DFT results

Crystal  Symmetry  System  Functional  Remark  Result  experiment
orthorhombic PtSi  Pnma  -1% biaxial strain parallel to (001)  PBEsol  -  average DOS within approximately ±0.2 eV of the Fermi level 0.248 states/eV per atom  -
LaPdIn intermetallic  P-62m  -  PW91  -  average DOS within approximately ±0.2 eV of the Fermi level 0.774 states/eV per atom  -
Er  P63/mmc  -  PBEsol  not the ground state  average DOS within approximately ±0.2 eV of the Fermi level 8.190 states/eV per atom; average Fermi velocity 0.510 10⁵ m/s; spin polarisation near the Fermi level -87.55 %; maximum atom-resolved spin moment 2.332 μB  ordered moment = 9 μB (hcp, for Er, neutron diffraction)
ScRuCd2  Fm-3m  on the lattice of ScRuGa2  revPBE  -  average DOS within approximately ±0.2 eV of the Fermi level 1.052 states/eV per atom; average Fermi velocity 3.352 10⁵ m/s  -
AgCuRu  P3m1  on the lattice of AgCuAl  PBEsol  -  average DOS within approximately ±0.2 eV of the Fermi level 1.021 states/eV per atom; average Fermi velocity 3.526 10⁵ m/s; direction-averaged Drude plasma frequency 5.815 eV; ab-plane unscreened plasma frequency 6.181 eV; c-axis Drude plasma frequency 5.005 eV; product of resistivity and electron mean free path, averaged over directions 6.928 10⁻¹⁶ Ω m²  -
TaVS5 (tantalum vanadium sulfide)  I4mm  -  r2SCAN  -  average DOS within approximately ±0.2 eV of the Fermi level 0.554 states/eV per atom  -
Sr2CuO2I2  -  sheet  PBEsol  doubtful  average DOS within approximately ±0.2 eV of the Fermi level 0.186 states/eV per atom  -
Heusler TiFe2Sn  Fm-3m  -1.6% biaxial strain parallel to (001)  PBEsol  -  average DOS within approximately ±0.2 eV of the Fermi level 0.257 states/eV per atom; average Fermi velocity 1.608 10⁵ m/s; elastic strain energy 9.330 meV atom⁻¹; average of the two in-plane principal stresses (tension taken as positive) -6.564 GPa  -